BiTe2 (space group C2/m, No. 12) by r2SCAN+rVV10 → E_exfol 20.0 meV/Å²
Fe2RuCl6 (space group C2/m, No. 12) by r2SCAN+rVV10 → E_exfol 14.7 meV/Å²
AuOBr (space group P21/c, No. 14) by r2SCAN+D4 → E_exfol 18.2 meV/Å², monolayer electron affinity 6.60 eV
TlSbP2Se6 (space group R3) by vdW-DF-cx → E_exfol 17.0 meV/Å²